Within r2SCAN+rVV10, the etch step (*Si)SiBr3 + HBr(g) → *SiH + SiBr4(g) (HBr breaking the last Si-Si back bond; once the site has reacted with 2 HBr) on (2×1)-reconstructed Si(100) surface with each dimer atom capped by a single H (1.18 nm² supercell) (remark: this method missed its lab check on barriers; a lower path may exist; may include the relief of strain in an etched pit) is found to have a reverse barrier (from the adsorbed products) of 2.98 eV.
The reaction O-Mo(NMe2)3* + H2O → O-Mo(NMe2)2(OH)* + HNMe2 (co-reactant's ligand exchange; following O-H* + Mo(NMe2)4 → O-Mo(NMe2)3* + HNMe2; the grafted Mo is bonded to one O of the surface) on α-cristobalite SiO2(101) with 4.9 single silanols per nm² (1.63 nm² cell) was studied in HSE06-D3(BJ)//r2SCAN+rVV10 (remark: r2SCAN+rVV10 missed its lab check on barriers; a lower path may exist; a structure isn't fully relaxed), where its reverse barrier (from the adsorbed products) equals 0.39 eV and its overall barrier (largest rise from any state to a later one, desorption included) equals 0.86 eV.